First-principles data

According to r2SCAN molecular dynamics, a recoiling N atom in BN (hexagonal BN structure, bonded to 3 B, 192-atom cell at 0 K, at r2SCAN+rVV10's lattice, kicked about 3° off [-1010], 3° from pointing at a bonded neighbour, on a line that passes 0.1 Å from the B atom 1.4 Å ahead) has a highest kinetic energy reached by any atom except the primary knock-on atom after a recoil of 42.8 eV of 28.8 eV, a highest kinetic energy reached by any atom except the primary knock-on atom after a recoil of 51.4 eV of 35.8 eV, a highest kinetic energy reached by any atom except the primary knock-on atom after a recoil of 61.6 eV of 44.4 eV, a highest kinetic energy reached by any atom except the primary knock-on atom after a recoil of 74 eV of 54.9 eV, a highest kinetic energy reached by any atom except the primary knock-on atom after a recoil of 81 eV of 61.0 eV and a highest kinetic energy reached by any atom except the primary knock-on atom after a recoil of 88.7 eV of 67.6 eV.